First-principles data

SeOF2 [Pca2_1, No. 29] | HSE06+D3 (remark: doubtful) | harmonic average of the effective mass of holes over crystal directions 1.693 m₀
PtPd2Ni4 [R3m, No. 160], FM | r2SCAN (remark: doubtful: it includes the strain energy of another functional's geometry) | formation energy 0.02 eV/atom
ZnY2GeN4 [I-42m] | PBEsol | stiffness matrix element C33 155.3 GPa | stiffness matrix element C44 25.09 GPa | Voigt-Reuss-Hill Poisson ratio ν_VRH 0.394 | polycrystalline longitudinal sound velocity 5.583 km s⁻¹ | polycrystalline shear wave velocity 2.332 km s⁻¹ | Debye temperature (elastic) 321.9 K
RhNiSi3Ge [P2_1/m, No. 11] | optPBE-vdW (remark: doubtful: it includes the strain energy of another functional's geometry) | formation energy -0.25 eV/atom
Mn2CoAl [F-43m, No. 216], biaxial ε∥ = +1.5%, (110) plane | SCAN | largest single-site spin moment (m_max) 3.613 Bohr magnetons
CsGaTe2 [Ama2], +0.75% shear strain between [100] and [001] | PBEsol | harmonic average of the effective mass of holes over crystal directions 0.572 m₀ | energy relative to the unstrained structure -0.006 meV/atom | τ_shear -0.004 GPa
RePd5 [Cmmm, No. 65], biaxial ε∥ = -1.2%, (001) plane | optPBE-vdW | average volume per atom 15.1 Å³/atom
NbRu3O8 [C2/m, No. 12], biaxial ε∥ = +2%, (001) plane | SevenNet-l3i5 (machine-learned potential) | average volume per atom 11.3 Å³/atom
Hf3Zr2TiPd6 [Cmm2] | r2SCAN | average volume per atom 17.9 Å³/atom
MgCdZnTe3 [P6_3mc, No. 186] | MACE-MPA-0 (machine-learned potential) | formation energy -0.62 eV/atom
Hf2VAl [P4/mmm] | r2SCAN | spin polarisation near the Fermi level -67.83 % | largest single-site spin moment (m_max) 1.792 Bohr magnetons
LaInCuTeSe2 [Pm, No. 6] | PET-OMAD-S (machine-learned potential) | formation energy -0.82 eV/atom
LaMnSbO6 [P312, No. 149] | r2SCAN+rVV10 (remark: without LO-TO splitting) | highest optical phonon frequency at Γ 698 1/cm
MgBe3Se4 [P-43m, No. 215], biaxial ε∥ = +1.5%, (001) plane | PBEsol | CBM effective mass 0.43 m₀
MnRu2In3 [P4/mmm, No. 123] | PET-OMat-S (machine-learned potential) (remark: without LO-TO splitting) | highest optical phonon frequency at Γ 194 1/cm
C8H20Cl4Se2Sn [P2_1/c, No. 14], at a pressure of 2 GPa | LDA | calculated lowest direct band-gap energy E_dir 2.583 eV
CoCu2 [P-3m1, No. 164] | PET-OMat-S (machine-learned potential) | Hill-averaged shear modulus GH 62.18 GPa | aggregate Young's modulus Y (VRH) 164.8 GPa | stiffness matrix element C11 273.6 GPa | stiffness matrix element C12 123.1 GPa | stiffness matrix element C13 86.14 GPa | stiffness matrix element C33 274.2 GPa
GaSiGe2C3N [Pm, No. 6] | r2SCAN+D3(BJ)-ATM | harmonic average of the effective mass of holes over crystal directions 0.549 m₀
MgAgAlSe3 [Cc, No. 9] | BEEF-vdW | CBM effective mass 0.17 m₀
Fe5Pt4Ni4 [I4/m, No. 87], at a pressure of 4 GPa | PBEsol | average volume per atom 12.2 Å³/atom
PbSnGePAs [P1, No. 1] | r2SCAN | bulk modulus 47 GPa
PtN2O2 [R-3m, No. 166], under uniaxial strain of +1.2% in the [1-100] direction | rev-vdW-DF2 | average volume per atom 13.8 Å³/atom
Pb3Zn4S7 [Cm, No. 8] | SG4 | CBM effective mass 0.76 m₀
V4Pt3Co [P4/mmm] | PBEsol | average volume per atom 13.5 Å³/atom